SbP2 (C2/m, No. 12) by r2SCAN+rVV10 -> E_form 0.10 eV atom⁻¹
PdSbSe4 (C2/m) by r2SCAN+rVV10 -> imaginary part of the dielectric constant due to interband transitions at 0.5 eV 17, imaginary part of the dielectric constant due to interband transitions at 0.75 eV 17, imaginary part of the dielectric constant due to interband transitions at 1 eV 12, imaginary part of the dielectric constant due to interband transitions at 1.25 eV 16, imaginary part of the dielectric constant due to interband transitions at 1.5 eV 12, imaginary part of the dielectric constant due to interband transitions at 2 eV 17
Ni2Cu8Au (C2/m, No. 12) by DFT (r2SCAN) -> lightness in the CIE L*a*b* color space 84, CIELAB a* (+ red, − green) 0.00, CIELAB yellow-blue coordinate b* 5, CIELAB chroma C* 5
Zn2PdCl6 (C2/c, No. 15) by r2SCAN+rVV10 -> calculated electronic band gap 1.81 eV
RbBeSnCl5 (C2/c, No. 15) by r2SCAN+rVV10 -> mean Bader atomic volume of rubidium 28.9 Å3, mean Bader atomic volume of beryllium 1.9 Å3, mean Bader atomic volume of tin 22.7 Å3, mean Bader atomic volume of chlorine 34.1 Å3
LiCrP2S7 (C2, No. 5) by r2SCAN+rVV10 -> highest spin moment in any atom-centred sphere 2.70 μB
SrAl2Te2Se2 (Cccm, No. 66) by r2SCAN+rVV10 -> shortest Al–Se distance 2.40 angstrom, shortest Al–Te distance 2.60 angstrom, shortest Sr–Te distance 3.36 angstrom
RbMn2PuCl8 (R32) by r2SCAN+U+rVV10 -> calculated direct gap Eg^dir 0.78 eV, calculated band gap with SOC 0.35 eV
Ba2Ca2Sb2O (I4/mmm, No. 139) by r2SCAN+rVV10 -> ∂Eg/∂p -58.0 meV/GPa, calculated change in band gap per unit volumetric strain 2.61 eV, calculated dE_g^dir/d ln V 2.61 eV, bulk modulus (K) 45.1 GPa
CaMgAg (Cmcm) by DFT (r2SCAN) -> ratio of absorption cross-section to particle volume for a small sphere suspended in water at wavelengths of 400 to 700 nm 29 μm²/μm³, ratio of absorption cross-section to particle volume for a small sphere suspended in water at wavelengths of 700 to 1350 nm 3.5 μm²/μm³
Mg30TiVO32 (P4/mmm, No. 123) by r2SCAN+U shifted to the HSE06 gap -> calculated absorption onset energy minus bandgap 1.85 eV, threshold energy for direct absorption of 10 per micrometer 6.49 eV, direct contribution to the absorption coefficient at 589 nm 0.00 per μm, ideal solar cell efficiency for a 0.5 μm thick absorber with direct absorption only 0.5 %
C13H14FNO6 (P-1, No. 2) by r2SCAN+rVV10 shifted to the HSE06 gap -> threshold energy for direct absorption of 1 per micrometer 3.62 eV, calculated absorption onset energy minus bandgap 0.02 eV, threshold energy for direct absorption of 10 per micrometer 3.97 eV, direct contribution to the absorption coefficient at 589 nm 0.00 per μm, ideal solar cell efficiency for a 0.5 μm thick absorber with direct absorption only 0.7 %